According to r2SCAN+rVV10, MnSnI4(310) (C2/m) has a surface energy of 0.20 J/m².